DFT-LDA gives Sr$_{5}$Hf$_{4}$O$_{13}$ (space group No. 36) (remark: not checked against measurements) a static dielectric constant κ (at 0 K) of 24.7.